Calculated properties

compound; symmetry; case; functional; result; experiment
Bi2SeTe2; -; 2D sheet; DFT-PBEsol; "mean nearest-neighbour (NN) spacing 3.037 Å; vertical height h between the lowest and highest atoms 7.202 Å; unit-cell edge length a 4.264 Å; Bi-site bond length averaged over the 6 nearest neighbours 3.050 Å"; -
Cu2Ag5In3; Pm; at 6 GPa; DFT-r2SCAN; electronic DOS in a window of about ±0.2 eV centered on the Fermi energy 0.290 states/eV per atom; -
intermetallic CoFe; P3m1; -; DFT-PBE; "electronic DOS in a window of about ±0.2 eV centered on the Fermi energy 1.284 states/eV per atom; spin polarisation of the electronic states near the Fermi level -8.63 %; maximum site-projected spin moment 2.332 Bohr magnetons"; CoFe (ordered CsCl type, Pm-3m): ordered moment = 3.05 μB (for Fe, approximate)
HfSiC2; R3m; under biaxial strain of +1% in the (0001) plane; DFT-PBEsol; average volume per atom 13.2 Å³/atom; -
MgPb2S2Se; Imm2; -; DFT-PBE; directional harmonic mean hole mass ⟨1/mh*⟩⁻¹ 0.344 m₀; -
MnSe; I-4m2; -; DFT-PBE; "unit-cell edge length a 4.143 Å; unit cell dimension c 5.700 Å; ρ 4.544 g/cm^3; mean nearest-neighbour (NN) spacing 2.515 Å"; MnSe (Fm-3m): density = 5.45 g/cm³
ordered CdS0.5Se0.5; Cm; under biaxial strain of +1% in the (100) plane; Stillinger-Weber (force field); average volume per atom 26.6 Å³/atom; -
lanthanum scandium aluminum selenide (La2ScAlSe6); P4/mmm; -; DFT-r2SCAN; calculated Eg^dir 1.116 eV; -